{"compound": "single Co adatom at an A step (with a square microfacet) of Pt(111)", "method": "r2SCAN+rVV10", "remark": "this method missed its lab check on barriers; the slab's magnetism may be an artefact", "Ea for hopping on the upper terrace [eV]": 0.175, "energy barrier for hops parallel to the step, at its lower edge [eV]": 0.681, "step-descent barrier by hopping, from the upper step edge [eV]": 0.425, "excess energy of the hop-down transition state over the terrace-hop transition state [eV]": 0.188, "downhill exchange barrier at the step, from the upper edge [eV]": 0.384, "Ehrlich–Schwoebel barrier for exchange (step-descent saddle energy minus terrace saddle energy) [eV]": 0.147}
{"compound": "single Mo adatom at an A step (with a square microfacet) of Ag(111)", "method": "DFT-PBEsol", "remark": "the same calculation in r2SCAN+rVV10 missed its lab check on barriers; the adatom is metastable, as it's lower once it enters or rearranges the surface", "Ea for hopping on the upper terrace [eV]": 0.050, "energy barrier for hops parallel to the step, at its lower edge [eV]": 0.368, "step-descent barrier by hopping, from the upper step edge [eV]": 0.589, "excess energy of the hop-down transition state over the terrace-hop transition state [eV]": 0.566, "downhill exchange barrier at the step, from the upper edge [eV]": 0.210, "Ehrlich–Schwoebel barrier for exchange (step-descent saddle energy minus terrace saddle energy) [eV]": 0.187}